Computed values

BaSrTa2O6 in P4/mmm / PET-OMat-S (machine-learned potential) / lowest zone-center optical phonon frequency (negative if imaginary) 60.46 cm^-1